BaMg2PNO8 [P3] by DFT (PBEsol) (remark: doubtful: the cell and its end members may not have kept one structure) => BaMg2P2O8–BaMg2N2O8 mixing energy (P-3 endmembers as reference) 16.43 meV per atom